First-principles data

At the r2SCAN+rVV10 level, the reaction H* + H* → H2(g) (recombinative desorption) at the two atoms of one dimer (Ge-H and Ge-H) on Ge(001)-(2×1) with all other surface sites capped by Cl (2.56 nm² cell) (remark: not checked against measurements) shows a reaction energy (to the separated products) of 1.41 eV, a reaction energy (to the adsorbed products, before desorption) of 1.31 eV and a desorption energy of the gaseous product of 0.11 eV.

According to r2SCAN+rVV10//rev-vdW-DF2, the reaction C2H2* → 2 CH* on Ni(111) (remark: not checked against measurements) has a reaction energy (each species adsorbed separately) of 0.52 eV.

According to r2SCAN+rVV10//rev-vdW-DF2, cleavage of hydrogen from surface-bound CH2C(CH)CH2, with CH2C(C)CH2 and H both staying adsorbed, on θ-CuAl2(001) terminated by aluminum (remark: not checked against measurements; the surface itself rearranges) has a reaction energy (each species adsorbed separately) of 0.60 eV.

At the RPBE//rev-vdW-DF2 level, the reaction CH3CCH2* + O* → CH3CCH* + OH* on Mo(110) (remark: not checked against measurements) shows a reaction energy (each species adsorbed separately) of -0.10 eV.

At the RPBE//rev-vdW-DF2 level, the reaction Mo((CH3)3CN)2(HN(CH3)2)N* → Mo((CH3)3CN)2N* + HN(CH3)2* on Mo/N-terminated β-Mo2N(001) (remark: this method puts whole depositions too far uphill; the program warned about an electronic state) shows a reaction energy (each species adsorbed separately) of -0.83 eV.

According to r2SCAN+rVV10//rev-vdW-DF2, the reaction SiO* → O* + Si* on Rh(111) (remark: not checked against measurements; the slab's lower magnetic state isn't used) has a reaction energy (each species adsorbed separately) of 0.26 eV.

According to rev-vdW-DF2, dissociation of adsorbed OSiO into adsorbed SiO and an adsorbed O atom on Si-terminated MnP-type RhSi(011) (axes b < a < c) (remark: not checked against measurements) has a reaction energy (each species adsorbed separately) of 1.20 eV.

According to RPBE//rev-vdW-DF2, the surface reaction H2_ads + Cl_ads → HCl_ads + H_ads on Ru(0001) (remark: not checked against measurements) has a reaction energy (each species adsorbed separately) of 1.13 eV.

At the rev-vdW-DF2//r2SCAN+rVV10 level, the reaction Mo(CO)6 → Mo(CO)5* + CO at a full inhibitor layer of HCOOH (bound by HCOOH + OH* → CHO2* + H2O; 4.1 per nm²) on amorphous SiO2 with 4.1 OH per nm² (1.45 nm² cell) (remark: not checked against measurements; one patch of a glass that a learned potential made; the slab has a lower form) shows a reaction energy (from the separated reactants to the adsorbed products) of 0.81 eV.

According to r2SCAN+rVV10, the reaction triazole → C2H2N3* + H* (by C-H scission; triazole = 1,2,4-triazole) on bare Cu(111) (0.88 nm² cell) (remark: not checked against measurements) has a reaction energy (from the separated reactants to the adsorbed products) of -0.90 eV.

At the r2SCAN+rVV10 level, the reaction SnCl4(g) → SnCl3* + Cl* (dissociative adsorption) at the two atoms of the upper terrace's last dimer (bare Si and bare Si) on 2×1-reconstructed Si(001) with rebonded SB steps, otherwise H-terminated (4.73 nm² cell) (remark: not checked against measurements; a bare dimer is flat rather than buckled in some state) shows a reaction energy (from the separated reactants to the product) of -3.15 eV.

According to optB88-vdW//rev-vdW-DF2, the reaction Al(CH3CH(CH3)O)(N(CH3)2)* → Al(CH3CH(CH3)O)* + N(CH3)2* on Al-terminated Al3Ti(110) (remark: this method puts whole depositions too far uphill) has a reaction energy (each species adsorbed separately) of 0.59 eV.

At the r2SCAN+rVV10//rev-vdW-DF2 level, transfer of C2H4 from adsorbed Ir(C2H4) to the Ir(111) surface, leaving an Ir adatom (remark: this method puts whole depositions too far uphill) shows a reaction energy (each species adsorbed separately) of 0.74 eV.

According to RPBE//rev-vdW-DF2, SiH4* + I* → SiH3* + HI* on the Si-terminated TiSi(210) surface (b < c < a) (remark: not checked against measurements) has a reaction energy (each species adsorbed separately) of 0.96 eV.

At the optB88-vdW//rev-vdW-DF2 level, bond scission in adsorbed SiCl2I yielding SiClI* + Cl* on the Si/Ti-terminated (131) plane of the C54 polymorph of TiSi2 (Miller indices for a < b < c) (remark: not checked against measurements) shows a reaction energy (each species adsorbed separately) of -1.15 eV.

At the RPBE//rev-vdW-DF2 level, the reaction Ti(NH3)F* → TiF* + NH3* on N/Ti-terminated TiN(100) (remark: this method puts whole depositions too far uphill) shows a reaction energy (each species adsorbed separately) of 0.22 eV.